Compound & Space group & System & Functional & Remark & Result \\
\hline
reaction of the HF2⁻ anion with SiH2(GeH3)–GeH3 (model compound for SiGe) that cleaves the Si–Ge linkage in water & - & cluster-continuum, 1 added explicit waters, etchant at 1 M, addition–elimination via an adduct & ωB97M-V/SMD//B3LYP-D4 & this method missed its lab check; the change with temperature is unreliable; a lower path may exist; with so few waters the barrier may be far off; ωB97M-V's barriers for Ge and SiGe are far above those from measured etch rates & Gibbs free energy barrier at 80 °C (largest rise from the reactants or any preceding minimum) 105.5 kJ/mol; log₁₀(k_TST/s⁻¹) per bond (80 °C, [etchant] = 1 M) -2.7 \\
interstitial O in amorphous InGaZnO4 & - & at a site where it rests at charge 0 as a peroxide ion, with O bonded to Ga at 1.86 Å, and O bonded to Zn at 2.01 Å, In at 2.15 Å & HISS & a learned potential made the glass; not checked against measurements, and a related check on crystals missed; a single hole may be bound too weakly; one site in one model; includes a lasting rearrangement of the glass; a lower form of another sort isn't counted & effective correlation energy U -1.35 eV \\
cubic GaAs & - & Vac_As-Zn_Ga, total magnetic moment 1 μB for q = +1 and 0 μB for q = 0, metastable configuration at q = 0 & DD-r²SCAN & one charge is never the lowest (negative U); one vibration describes it poorly; such values missed their lab check & ħω_eff, charge state q = +1, along the +1/0 configuration coordinate 9 meV; Huang–Rhys factor in charge state 0, starting from the geometry of charge state +1 57; ħω_eff, charge state q = 0, along the +1/0 configuration coordinate 12 meV; 0 K emission peak width (FWHM) for capture of a CBM electron by the +1 charge state 0.14 eV \\
cubic Al1 Os1 & Pm-3m, no. 221 & Y diffusion via vacancies, at an Os lattice site with a paired Os vacancy, rich limits bounded by the pure elements or by spontaneously forming vacancies, no competing compounds included & DFT-r2SCAN & this method missed its lab check; an upper bound; diffusion in real samples may be far faster & Os-rich activation energy for diffusion via equilibrium vacancies 3.98 eV; Al-rich activation energy for diffusion via equilibrium vacancies 3.09 eV \\
the reaction N2H4* → 2 NH2* on Ru(0001) precovered with 2.9 CH2CHCH2 per nm² & - & 1.02 nm² cell & rev-vdW-DF2 & this method missed its lab check on clean surfaces' barriers & activation energy (E_a) relative to the adsorbed reactant state 0.32 eV; reverse activation energy relative to the separately adsorbed products 2.29 eV; coverage-induced shift of the transition-state energy from its clean-surface value, both relative to the gas phase 0.61 eV \\
alpha-Al2O3 & R-3c, no. 167 & Si_Al-Cl_O, charge +1, spin 1/2, about C1 symmetry, nucleus: O with 3 Al at 1.80 to 1.94 Å, 2.42 Å from the atom with the most spin & PBEsol on HSE06 geometries & this charge is never the stable one & ¹⁷O A_iso -66.2 MHz; anisotropic ¹⁷O hyperfine coupling constant b (A∥ = a + 2b) -10.6 MHz; C_Q(¹⁷O) 2.05 MHz; spin density integrated over the atom's Voronoi cell 0.082 electrons \\
m-HfO2 & - & Si_Hf-Lu_Hf, charge 0, spin 1/2, about C1 symmetry, nucleus: Hf with 7 O at 2.05 to 2.23 Å, 2.16 Å from the atom with the most spin & PBEsol on HSE06 geometries & a lower, rearranged state exists; the isotropic part lacks core polarization & ¹⁷⁷Hf Fermi contact hyperfine interaction -8.27 MHz; ¹⁷⁷Hf anisotropic hyperfine parameter b (A∥ = a + 2b) -0.38 MHz \\
aq. reaction producing GeH(GeH3)2(ONH2) + GeH4 from NH2OH + GeH(GeH3)3 & - & 1 molar in pure water, molecules treated as undissociated, explicit solvent omitted & DLPNO-CCSD(T)/CBS//B3LYP-D4 plus ωB97M-V/SMD solvation & checked against only a few measurements & free-energy change ΔG from reactants to products at 25 °C 23.3 kJ/mol \\
hydroxylated wz-ZnO(0001) (5.6 μ-OH nm⁻²) & - & surface Zn atom (bonded to 4 O, and to O of the adsorbate; 1.1 Å below the adsorbate-free surface's top heavy atom) beside adsorbed atomic O, at a coverage of 0.92/nm² & r²SCAN ΔSCF on r²SCAN+rVV10 geometries & the slab has an unscreened polarization field; the slab's own field lowers the top's lines by roughly 0.2 eV against the substrate's; its calibration, in a metal, may not carry over; a bond of the surface opens & Zn 2p3/2 binding energy (referenced to the vacuum level of the adsorbate-free surface, calibrated to one measured line) 1024.34 eV \\
amorphous indium gallium oxide with an atomic In:Ga ratio of 1:5 & - & O atom (bonded to 1 In and 2 Ga; 2.94 Å from the defect) at an O vacancy holding one H (charge +1; as H on metal; the missing O was bonded to 1 In and 2 Ga; nearest metals Ga at 1.6 Å, Ga at 2.0 Å, In at 2.5 Å, Ga at 3.3 Å and Ga at 3.6 Å) & HSE06 on r²SCAN geometries & such values missed their lab check; a learned potential made the glass & ¹⁷O quadrupolar coupling constant C_Q 5.60 MHz \\
hafnon (HfSiO4) & - & F_O-Al_Si, charge 0, Cs symmetry, local vibrational mode: the only one, in a phonon gap & DFT-r2SCAN & its lab check passed, but had no case like this; may lie within the host's longitudinal optical band & harm. freq. 585 1/cm \\
Ti diffusion along the Σ7 (321)[-111] symmetric tilt grain boundary in fcc Ir & - & - & RPBE & the same calculation in r2SCAN missed its lab check & diffusion activation energy along [-111], including any defect formation 2.52 eV; diffusion activation energy along [1-45], including any defect formation 2.63 eV; activation energy in the easiest direction minus the bulk value -1.64 eV; lowest grain-boundary diffusion activation energy relative to bulk, including the segregation energy -1.68 eV \\
formation of RhCl5 from RhCl3 and Cl2 by gas-phase oxidative addition & - & - & transition-state theory with Eckart tunneling on ωB97M-V//ωB97X-D3(BJ) & this method missed its lab check on rates; a ground state's spin is unsure; part of the path wasn't followed, so the barrier may be higher; needs a change of spin, so may be far slower; another path, which needs no crossing of spins, may set the rate; may be far slower at low pressure & log10 of the per-collision reaction probability at 100 °C for the triplet pathway in the high-pressure limit -10.7; log10 of the per-collision reaction probability at 200 °C for the triplet pathway in the high-pressure limit -9.2; log10 of the per-collision reaction probability at 300 °C for the triplet pathway in the high-pressure limit -8.3; log10 of the per-collision reaction probability at 400 °C for the triplet pathway in the high-pressure limit -7.6 \\
Hf1 O4 Zr1 & Pc, no. 7 & Ti_Hf-La_Zr, polar orthorhombic phase, Hf and Zr in alternate (001) planes, charge 0, spin 1/2, about C1 symmetry, nucleus: Ti with 7 O at 1.82 to 2.59 Å, part of the defect, 2.59 Å from the atom with the most spin & PBEsol on HSE06 geometries & a lower, rearranged state exists & spin density integrated over the atom's Voronoi cell -0.016 electrons \\
aq. ClO⁻ oxidation of GeH(OH)2-SiH3 (Ge-Si bond, cluster model for SiGe) & - & 1 M etchant, +3 explicit H2O, multi-step oxidation & ωB97M-V/C-PCM//B3LYP-D4 & this method missed its lab check & complexation free energy at 25 °C (reactant complex minus separated reactants) 16.4 kJ/mol; Gibbs energy of activation Δ‡G for TS1 measured from the isolated reactants (formation of the Si-O bond, 25 °C) 26.4 kJ/mol; ΔG of the pre-cleavage intermediate measured from the separated reactants at 25 °C 8.8 kJ/mol; Gibbs energy of the second transition state relative to the separated reactants (Ge-O forms, Ge-Si breaks and O-Cl breaks, 25 °C) 41.4 kJ/mol; free energy of the product complex with respect to the isolated reactants at 25 °C -435.0 kJ/mol \\
bare Cu(111) & - & O atom (bonded to C and Ge) of intact adsorbed Ge(OMe)4, coverage 1.14 per nm² & PBEsol ΔSCF on r²SCAN+rVV10 geometries & its lab check passed, but had no case like this; at best metastable, as a reacted form is lower; the hole is probably overscreened in this small cell & BE(O 1s) relative to the Fermi edge with single-line experimental calibration 531.16 eV \\
amorphous indium zinc oxide with an atomic In:Zn ratio of 2:1 & - & O atom (neighbours Zn at 2.03 Å (which has 4 O), Zn at 2.10 Å (5 O), In at 2.10 Å (5 O), In at 2.10 Å (6 O)), defect-free, melt-quenched sample 1, broadened by 1 eV, energy scale aligned to the experimental peak of ZnO & r²SCAN with half a core hole & such values missed their lab check; a learned potential made the glass & rising-edge energy at 0.25 Mb in the O K-edge absorption spectrum 531.08 eV; centroid energy of the O K-edge absorption spectrum between 528 and 548 eV 538.86 eV; E_peak (O K-edge XAS, peak 1 of 3) 533.2 eV; O K-edge XAS peak position (peak 2 of 3) 538.4 eV; energy of the 3rd of 3 absorption maxima at the oxygen K edge 541.1 eV \\
BN & F-43m & Mn on B's site, charge 0, spin 2, about D2d symmetry, nucleus: B with 4 N at 1.50 to 1.58 Å, 2.63 Å from the atom with the most spin, mean of 4 alike & DFT-HSE06 & the ground state is unsure; in a test radical the isotropic part was over 25% off the all-electron value & isotropic ¹¹B hyperfine coupling constant 2.40 MHz; ¹¹B anisotropic hyperfine constant b (A∥ = a + 2b) 1.26 MHz \\
gaseous CH2(SiMe3)2 & - & name: bis(trimethylsilyl)methane & binary-encounter-Bethe (BEB) theory on G0W0 levels//ωB97X-D3(BJ) & not checked against measurements & total ionisation cross section σ_ion for 10 eV electrons 0.00206 Å²; total ionisation cross section σ_ion for 12 eV electrons 0.922 Å²; total ionisation cross section σ_ion for 15 eV electrons 3.94 Å²; total ionisation cross section σ_ion for 20 eV electrons 11.3 Å²; total ionisation cross section σ_ion for 30 eV electrons 21.2 Å²; total ionisation cross section σ_ion for 50 eV electrons 28.5 Å² \\
bilayer of a-HfO2 on top of a-Al2O3 & - & Hf atom (bonded to 5 O at 1.89 to 2.37 Å; 1.7 Å from the defect's centre; 0.5 Å into the amorphous HfO2 from the interface) at an O vacancy (charge 0; 0.5 Å into the amorphous HfO2 from the interface) in a stack & PBEsol ΔSCF on HSE06 geometries & atoms' shifts narrowly missed their lab check; one small model of the interface; the frozen core made Hf's shifts 21% too large in test molecules & E_B − ⟨E_B⟩ for Hf 4f (average taken inside the amorphous HfO2 without the defect) -0.29 eV; Hf 4f ΔBE (initial-state part, ref. mean BE inside a-HfO2 without the defect) -0.15 eV; final-state contribution to the Hf 4f core-level shift relative to the mean line inside defect-free amorphous HfO2 -0.14 eV \\
baddeleyite (ZrO2) & - & N_O-La_Zr, charge +1, spin 1/2, on the O site with 3 Zr at a mean 2.09 Å, about C1 symmetry, nucleus: O with 3 Zr at 2.08 to 2.17 Å, 2.62 Å from the atom with the most spin & DD-PBE0 on HSE06 geometries & - & ¹⁷O A_iso -4.89 MHz; anisotropic ¹⁷O hyperfine coupling constant b (A∥ = a + 2b) -5.05 MHz; C_Q(¹⁷O) 0.64 MHz; spin density integrated over the atom's Voronoi cell 0.031 electrons \\
hexagonal N1 Ta1 & P-6m2, no. 187 & one added atom of gold, having replaced one N by kick-out, that N pushed off its site & DFT-r2SCAN & - & Bader charge on Au -0.93 e; magnetic moment on the Au atom 0.09 μ_B; trace of the relaxation volume tensor 28.6 Å3; minimum Au-N distance 2.04 Å; minimum Au-Ta distance 2.42 Å \\
AlCl3 adsorbed on Al/Sc-terminated Al3Sc(111) precovered with 7.7 Br per nm² & - & 1.16 nm² cell & optB88-vdW//rev-vdW-DF2 & the same calculation in rev-vdW-DF2 missed its lab check on clean surfaces & adsorption energy, with more negative values meaning stronger binding -0.75 eV \\
In-Ga-Zn oxide (amorphous, 2:3:1 metal atomic ratio) & - & Ga atom (bonded to 5 O; 3.81 Å from the defect) at interstitial H (charge -1; as H on metal; nearest metals In at 1.7 Å, Zn at 2.7 Å, Zn at 2.9 Å, Ga at 3.3 Å and Ga at 3.8 Å) & HSE06 on r²SCAN geometries & such values missed their lab check; a learned potential made the glass; usually not the lowest form at this charge; includes a lasting rearrangement of the glass & ⁷¹Ga quadrupole coupling C_Q (eQV_zz/h) 7.3 MHz \\